Simulation summary

hybrid DFT (HSE06) run on hafnium ruthenium platinum silicide HfRuPtSi2 [I-4m2] (remark: doubtful: it includes the strain energy of another functional's geometry) finished: formation energy from the elements = -0.95 eV atom⁻¹
MACE-MPA-0 (machine-learned potential) run on TlSe-type thallium monosulfide finished: formation energy from the elements = -0.22 eV atom⁻¹; vs measured: formation enthalpy -52.72 kJ/mol (298 K)
PET-OMAD-S (machine-learned potential) run on Ti3V2N4 [C2/m] finished: formation energy from the elements = -1.64 eV atom⁻¹
BLYP run on Ga4InPSb4 [R3m] (remark: doubtful: it includes the strain energy of another functional's geometry) finished: formation energy from the elements = -0.15 eV atom⁻¹
PET-MAD-S 1.6 (machine-learned potential) run on CsKZn2SbP [C2/m] finished: formation energy from the elements = -0.54 eV atom⁻¹
SevenNet-l3i5 (machine-learned potential) run on lithium barium arsenide Li4BaAs2 [R-3m] finished: formation energy from the elements = -0.86 eV atom⁻¹
SevenNet-0 (machine-learned potential) run on Ge3Se2O4 [P1] finished: formation energy from the elements = -1.08 eV atom⁻¹
optB88-vdW run on zirconium tantalum selenide Zr3TaSe8 [C2/m], atomically thin sheet, 1 layer (remark: doubtful: it includes the strain energy of another functional's geometry) finished: formation energy from the elements = -1.15 eV atom⁻¹
rMS-RPBEl run on GaIn2AlMg10Ca2 [C2] finished: formation energy from the elements = -0.14 eV atom⁻¹
DFT (r2SCAN) run on nickel oxide Ni5O8 [C2/m] (remark: not the ground state) finished: formation energy from the elements = -1.02 eV atom⁻¹
DFT (r2SCAN) run on intermetallic Ag7Cu2 [P-1] finished: formation energy from the elements = 0.07 eV atom⁻¹
DFT (r2SCAN) run on ruthenium palladium arsenide RuPdAs [F-43m] finished: formation energy from the elements = -0.24 eV atom⁻¹
DFT (r2SCAN) run on Cs2KI3 [P-3m1] finished: formation energy from the elements = -1.87 eV atom⁻¹
PET-OMat-S+D3(BJ) (machine-learned potential) run on Te2As2S [R-3m], sheet, 1 layer finished: formation energy from the elements = -0.02 eV atom⁻¹
PET-OMat-S (machine-learned potential) run on intermetallic Y2Cr3Al [R-3m] finished: formation energy from the elements = 0.14 eV atom⁻¹
DFT (PBEsol) run on potassium rhodium telluride KRhTe2 [P-3m1] finished: formation energy from the elements = -0.63 eV atom⁻¹